Computed values

one Kr atom on free-standing monolayer h-BN with a six-atom hole (one ring) whose 6 rim atoms each carry one H; r2SCAN+rVV10; zero-point energy correction at the permeation transition state relative to the free gas: 0.018 eV
electron-induced loss of a singly charged chlorine cation from gas-phase SiCl(OSiH3) leaving neutral Si(OSiH3) and 2 free electrons; ωB97M-V//ωB97X-D3(BJ) (remark: not checked against measurements); thermochemical reaction threshold ΔE(0 K): 17.75 eV
Ru (0001), bare, (diisopropylamino)silane adsorbed on a full inhibitor layer of aniline (bound by aniline → C6H6N* + ½ H2; 1.9 per nm²), slab cell with a surface area of 1.57 nm²; r2SCAN+rVV10; shortest silicon–ruthenium distance, from the molecule to the surface: 2.34 Å; vertical distance of the precursor's Si above the undisturbed layer's highest heavy atom: -0.4 Å; Q_Bader(adsorbate): 0.14 e
the gas-phase ion-pair formation e⁻ + IrBr4 → IrBr3⁺ + Br⁻ + e⁻; CCSD(T)//ωB97X-D3(BJ) (remark: not checked against measurements; a ground state's spin is unsure); thermochemical reaction threshold ΔE(0 K): 7.63 eV
sulfur–vanadium neutral-atom pair in isolation, lowest electronic state obtained, classical binary collision, repulsive part of the potential only, sulfur on vanadium at rest, incident energy in the lab frame; scalar-relativistic r2SCAN (remark: not checked against measurements); elastic stopping cross section at 163 eV: 240 eV Å²; elastic stopping cross section at 489 eV: 434 eV Å²; elastic stopping cross section at 1629 eV: 688 eV Å²; elastic stopping cross section at 4888 eV: 923 eV Å²
the gas-phase dissociation GaMe3(AsH3) → GaMe3 + AsH3; B2GP-PLYP-D3(BJ)//ωB97X-D3(BJ) (remark: not checked against measurements); bond cleavage energy at 0 K: 0.30 eV
AlCu (space group C2/m, #12), anti-site disordering, S_LRO = 0.90, versus 1 for the ordered crystal and 0 for random site occupancy, static ions, orientational average; r2SCAN + Kubo-Greenwood on PBEsol geometries (remark: not checked against measurements; over 15% unsure, as the sampled cells differ); electrical resistivity in the T → 0 limit: 11.3 μΩ·cm
the gas-phase dissociative ionization e⁻ + InMe(NHMe) → In(NHMe) + CH3⁺ + 2 e⁻; B2GP-PLYP-D3(BJ)//ωB97X-D3(BJ) (remark: not checked against measurements); thermochemical reaction threshold ΔE(0 K): 10.49 eV
addition MoO2I2(g) + H2(g) → Mo(OH)2I2(g); transition-state theory with Eckart tunneling on ωB97M-V//ωB97X-D3(BJ) (remark: not checked against measurements; needs a change of spin, so may be far slower; may be far slower at low pressure; a path in another spin may be far faster); log10 of the ratio of the singlet-path reaction rate to the collision rate at 100 °C in the high-pressure limit: -31.8; log10 of the ratio of the singlet-path reaction rate to the collision rate at 200 °C in the high-pressure limit: -27.1; log10 of the ratio of the singlet-path reaction rate to the collision rate at 300 °C in the high-pressure limit: -23.3; log10 of the ratio of the singlet-path reaction rate to the collision rate at 400 °C in the high-pressure limit: -20.6
hydroxylated (-111) face of monoclinic-phase HfO2 bearing 2.3 terminal and 2.3 bridging OH groups per square nanometer, O atom (in C5HF6O2; bonded to C, and to Hf of the surface; one of 2 alike) of reacted hexafluoroacetylacetone (enol) (split into C5HF6O2 (on Hf) and H (on O)), θ = 0.76 nm⁻²; r2SCAN ΔSCF on r2SCAN+rVV10 geometries (remark: not checked against measurements; other products may be lower); core-level O 1s binding-energy shift (relative to O bonded to C in gaseous Hhfac): -1.68 eV; initial-state part of the O 1s shift (relative to O bonded to C in gaseous Hhfac): -0.33 eV; final-state (screening) part of the O 1s shift (relative to O bonded to C in gaseous Hhfac): -1.35 eV
gaseous Ta(NMe2)2⁺, singlet, cation of: bis(dimethylamido)tantalum; ωB97X-D3(BJ) (remark: a ground state's spin is unsure); r(Ta-N) (center to ligand): 1.891 Å; N–Ta–N interatomic angle: 123 deg
H/O/TiN(111) with a full O layer on the next-layer N sites and an H:O ratio of 1:3, H sitting on O, tetrakis(dimethylamido)hafnium adsorbed on a full inhibitor layer of trimethoxy(propyl)silane (bound by Si(nPr)(OMe)3 + H* → SiC5H13O2* + CH4O; 1.8 per nm²), slab cell with a surface area of 1.62 nm²; r2SCAN+rVV10; closest-contact distance r_min from adsorbate H to inhibitor H: 2.13 Å; vertical distance of the precursor's Hf above the undisturbed layer's highest heavy atom: 0.7 Å; Q_Bader(adsorbate): 0.03 e
reaction Mo(CH2CHCH2)Cp(CO)2* + O* → Mo(CH2CHCH2)(CO)2* + cyclo[CH(O)CHCHCHCH]* on Mo(321); optB88-vdW//rev-vdW-DF2 (remark: this method puts whole depositions too far uphill); energy of reaction with all species adsorbed separately: 0.36 eV
interstitial Ru impurity in hydrogenated silicon carbonitride dielectric (amorphous SiCN:H, [H] = 21 at.%), net charge +2, Fermi energy at midgap, cell average over ground-state sites; DD-PBE0 on r2SCAN geometries (remark: not checked against measurements; the glass is a bond-switching model; charge or spin leaves the guest in some cells; the guest binds to a flaw of the glass in some cells; the glass settled further in some cells; this method may prefer other sites); solution energy (atomic Ru reference): -2.53 eV
theta-Al2O3 (space group C2/m), vacancy of Al next to a vacancy of O, charge -2, spin 1/2, on the Al site with 4 O at a mean 1.77 Å and the O site with 3 Al at a mean 1.83 Å, about Cs symmetry, nucleus: Al with 5 O at 1.85 to 1.99 Å, with the most spin, mean of 2 alike; DD-PBE0 on HSE06 geometries; quadrupole coupling constant C_Q(²⁷Al): 5.87 MHz; spin-up minus spin-down electron count in the atom's Voronoi cell: 0.306 electrons
ordered Hf0.5Zr0.5O2 (space group Cmmm, #65), interstitial arsenic atom, growth conditions chosen to minimise the dopant's formation energy, As chemical potential 0 eV referenced to the element; r2SCAN with HSE06 band edges (remark: a lower state may be missing; an unsure finite-size correction; not checked against measurements); formation energy E_f of the defect with charge +5 for a Fermi level at the top of the valence band: -8.62 eV; formation energy E_f of the defect with charge +4 for a Fermi level at the top of the valence band: -5.67 eV
gas-phase dissociative ionization e⁻ + SiMe2(SMe) → SiMe2 + SMe⁺ + 2 e⁻; CCSD(T)//ωB97X-D3(BJ) (remark: not checked against measurements); thermochemical reaction threshold ΔE(0 K): 11.88 eV
P21/c monoclinic phase of ZrO2 with Ga dopants on 6.25% of cation sites and V co-dopants on 6.25%, fully relaxed, single Zr28Ga2V2O64 SQS; PBEsol; mean static dielectric constant at fixed strain: 23.2; lowest principal static dielectric constant at constant strain: 17.6; median principal value of the static relative permittivity tensor, constant strain: 25.4; largest principal low-frequency dielectric constant, clamped (fixed strain): 26.5
amorphous 2:1:1 indium-gallium-zinc oxide, In atom (bonded to 6 O at 2.09 to 2.33 Å), sample 5, generated by quenching, no defect introduced; HSE06 on r2SCAN geometries (remark: such values missed their lab check, which had only other elements; a learned potential made the glass); C_Q(¹¹⁵In): -256 MHz
amorphous In-Ga oxide (In:Ga = 1:1), O atom (bonded to 3 Ga at 1.86 to 1.89 Å), defect-free, quenched sample 4; r2SCAN with semicore states (remark: such values missed their lab check; a learned potential made the glass); ¹⁷O quadrupolar coupling constant C_Q: 6.21 MHz
GeH2⁻ + O dissociation channel of electron attachment to an isolated Ge(O)H2 molecule; ωB97M-V//ωB97X-D3(BJ) (remark: not checked against measurements); thermochemical reaction threshold ΔE(0 K): 3.39 eV
CH3C(N)N/Cu(111) adsorption system; r2SCAN+rVV10//rev-vdW-DF2 (remark: the same calculation in rev-vdW-DF2 missed its lab check); formation energy E_f with respect to gaseous CH4, NH3 and H2: 4.23 eV
transition state of the gas-phase reaction HfCpCl3 + Si(OCH3)(OSiH3)3 → Hf(CH3O)Cl3 + Si(OSiH3)3(cyclo[CHCHCHCHCH]), singlet path; second reactant: a molecular model of a methoxy group; surface modeled: silica; ωB97X-D3(BJ) (remark: another of the model's groups binds in the highest saddle, which may lie too low); interatomic distance R(Si-C) of the incipient bond: 2.22 Å; Mayer bond index for the forming Si-C bond: 0.53
Sn substituted at the Ti position in non-crystalline Ti42C17N41, averaged over sites; r²SCAN (remark: not checked against measurements; a learned potential made the glass; some hops differ from the host atom's; sites were chosen for an easy hop of the host's atom); impurity–vacancy binding energy with a neighboring V_Ti (positive values mean attraction): 0.84 eV